First-principles data

HfO₂ (space group Pca2₁), v_{O}-Y_{Hf}, charge +2, spin 1/2, on the O site with 3 Hf at a mean 2.10 Å, about C1 symmetry, nucleus: Y with 7 O at 2.17 to 2.82 Å, part of the defect, 2.34 Å from the atom with the most spin; HSE06 (remark: the electron may be partly the host's own); net spin on the atom (in its Voronoi cell): -0.001 electrons; net d spin on the atom (in its PAW sphere): -0.002 electrons; net f spin on the atom (in its PAW sphere): 0.001 electrons
cubic Y₂O₃ (space group Ia3̄), Cu_{Y}, charge 0, spin 1, on the Y site with 6 O at a mean 2.28 Å, about S6 symmetry, nucleus: Y with 6 O at 2.24 to 2.33 Å, 3.97 Å from the atom with the most spin, mean of 6 alike; r2SCAN on HSE06 geometries; net spin on the atom (in its Voronoi cell): 0.003 electrons
corundum (Al₂O₃), Mn_{Al}, charge -1, spin 5/2, about C3 symmetry, nucleus: Mn with 6 O at 1.99 to 2.21 Å, part of the defect and with the most spin; PBEsol on HSE06 geometries; net spin on the atom (in its Voronoi cell): 4.439 electrons
4H-SiC, C_{Si}-C_{Si}, 4H polytype, charge +1, spin 1/2, on the quasi-cubic site of Si and the quasi-cubic site of Si, about C1 symmetry, nucleus: Si with 4 C at 1.86 to 1.91 Å, 1.91 Å from the atom with the most spin; DD-PBE0 on HSE06 geometries; net spin on the atom (in its Voronoi cell): 0.015 electrons
zinc-blende GaP (space group F4̄3m), Sn_{P}, charge 0, spin 1/2, about C1 symmetry, nucleus: P with 4 Ga at 2.35 to 2.37 Å, 3.84 Å from the atom with the most spin; r2SCAN on HSE06 geometries; net spin on the atom (in its Voronoi cell): 0.043 electrons
zinc-blende InP (space group F4̄3m), v_{In}-P_{In}, charge 0, spin 1/2, about Cs symmetry, nucleus: P with 4 In at 2.56 to 2.58 Å, 4.07 Å from the atom with the most spin, mean of 2 alike; r2SCAN on HSE06 geometries (remark: a lower, rearranged state exists); net spin on the atom (in its Voronoi cell): 0.044 electrons
rutile TiO2 (space group P42/mnm), interstitial H next to interstitial H, charge 0, spin 1, about C1 symmetry, nucleus: Ti with 6 O at 1.99 to 2.04 Å, 7.49 Å from the atom with the most spin; r2SCAN on HSE06 geometries; net spin on the atom (in its Voronoi cell): 0.483 electrons
m-ZrO₂, W_{Zr}, charge +1, spin 1/2, about C1 symmetry, nucleus: W with 7 O at 1.91 to 2.24 Å, part of the defect and with the most spin; r2SCAN on HSE06 geometries; net spin on the atom (in its Voronoi cell): 0.737 electrons
A-La₂O₃, Hᵢ-Ge_{La}, charge +1, spin 1/2, about Cs symmetry, nucleus: La with 7 O at 2.34 to 2.66 Å, 3.45 Å from the atom with the most spin; HSE06 (remark: this charge is never the stable one); net spin on the atom (in its Voronoi cell): 0.004 electrons; net d spin on the atom (in its PAW sphere): 0.002 electrons; net f spin on the atom (in its PAW sphere): 0.001 electrons
wurtzite GaN, Zn_{Ga}-Mn_{Ga}, charge 0, spin 3/2, about Cs symmetry, nucleus: Mn with 4 N at 1.81 to 1.94 Å, part of the defect and with the most spin; HSE06; net spin on the atom (in its Voronoi cell): 3.104 electrons; net s spin on the atom (in its PAW sphere): 0.021 electrons; net p spin on the atom (in its PAW sphere): 0.022 electrons; net d spin on the atom (in its PAW sphere): 3.006 electrons
zinc-blende Si₀.₅Ge₀.₅ (space group F4̄3m), Fe_{Si}, an ordered alloy, charge -2, spin 2, about Td symmetry, nucleus: Ge with 4 Si at 2.39 to 2.40 Å, 6.06 Å from the atom with the most spin, mean of 12 alike; PBEsol on HSE06 geometries (remark: a mean over unlike nuclei or directions); net spin on the atom (in its Voronoi cell): 0.014 electrons
C (space group Fd3̄m), Si_{C}-B_{C}, charge 0, spin 1/2, about C3v symmetry, nucleus: C with 3 C at 1.53 to 1.55 Å and 1 B at 1.54 Å, 1.54 Å from the atom with the most spin, mean of 3 alike; r2SCAN on HSE06 geometries; net spin on the atom (in its Voronoi cell): 0.033 electrons
cassiterite (SnO₂), Mn_{Sn}, charge 0, spin 3/2, about D2h symmetry, nucleus: Mn with 6 O at 1.94 to 1.96 Å, part of the defect and with the most spin; PBEsol on HSE06 geometries; net spin on the atom (in its Voronoi cell): 2.771 electrons
ordered Hf₀.₅Zr₀.₅O₂ (space group Pc), Si_{Hf}-N_{O}, polar orthorhombic phase, Hf and Zr in alternate (001) planes, charge 0, spin 1/2, on the O site with 2 Hf and 1 Zr at a mean 2.11 Å, about C1 symmetry, nucleus: Si with 4 O at 1.68 to 1.98 Å and 1 N at 1.83 Å, part of the defect, 1.83 Å from the atom with the most spin; HSE06 (remark: this charge is never the stable one); net spin on the atom (in its Voronoi cell): -0.011 electrons; net s spin on the atom (in its PAW sphere): -0.005 electrons; net p spin on the atom (in its PAW sphere): -0.008 electrons; net d spin on the atom (in its PAW sphere): -0.001 electrons
2H-AlN, v_{N}-Ge_{Al}, charge -1, spin 1/2, about Cs symmetry, nucleus: Al with 4 N at 1.89 to 1.90 Å, 3.27 Å from the atom with the most spin, mean of 2 alike; r2SCAN on HSE06 geometries (remark: this charge is never the stable one); net spin on the atom (in its Voronoi cell): 0.007 electrons
β-Si₃N₄, Rh_{Si}, charge -1, spin 1, about C1 symmetry, nucleus: Rh with 4 N at 1.91 to 2.05 Å, part of the defect and with the most spin; HSE06; net spin on the atom (in its Voronoi cell): 1.266 electrons; net s spin on the atom (in its PAW sphere): 0.003 electrons; net p spin on the atom (in its PAW sphere): 0.055 electrons; net d spin on the atom (in its PAW sphere): 1.134 electrons
sinoite (Si₂N₂O), Al_{Si}-Al_{Si}, charge +1, spin 3/2, about C1 symmetry, nucleus: Al with 1 O at 1.68 Å and 3 N at 1.80 to 1.90 Å, part of the defect, 1.86 Å from the atom with the most spin; DD-PBE0 on HSE06 geometries; net spin on the atom (in its Voronoi cell): 0.001 electrons
ZB GaAs, Si_{Ga}-N_{As}, charge 0, spin 1/2, about Cs symmetry, nucleus: Si with 1 N at 1.83 Å and 3 As at 2.45 to 2.46 Å, part of the defect and with the most spin; HSE06 (remark: this charge is never the stable one; probably depends on the cell's size); net spin on the atom (in its Voronoi cell): 0.095 electrons; net s spin on the atom (in its PAW sphere): 0.035 electrons; net p spin on the atom (in its PAW sphere): 0.008 electrons; net d spin on the atom (in its PAW sphere): 0.004 electrons
Si-I, Be_{Si}, charge -1, spin 1/2, about Cs symmetry, nucleus: Si with 4 Si at 2.36 to 2.37 Å, 3.91 Å from the atom with the most spin; HSE06 (remark: probably depends on the cell's size); net spin on the atom (in its Voronoi cell): 0.025 electrons; net s spin on the atom (in its PAW sphere): 0.001 electrons; net p spin on the atom (in its PAW sphere): 0.012 electrons; net d spin on the atom (in its PAW sphere): 0.001 electrons
zinc-blende BN, Cr_{B}, charge -1, spin 2, about Cs symmetry, nucleus: Cr with 4 N at 1.84 to 1.87 Å, part of the defect and with the most spin; PBEsol on HSE06 geometries; net spin on the atom (in its Voronoi cell): 2.972 electrons